Simulation summary

formula  symmetry  system  method  remark  result
Cs2Se  Pnma, #62  neutral H interstitial defect, cell size N_atoms = 24  rSCAN  -  net spin moment of the cell 1 μB; largest spin moment on one atom 0.203 μB
Au3Cu2BiIn2Sn  P3m1, #156  -  LDA  -  volume 21 Å³ per atom
HfCo2  Fd-3m  neutral H interstitial, 24-atom cell  r2SCAN  doubtful  net spin moment of the cell 16.25 μB
Re2N  P63/mmc, #194  neutral B interstitial defect, 24-atom supercell, N-rich conditions  PBE  doubtful: it includes the strain energy of another functional's geometry  defect formation energy 2.3 eV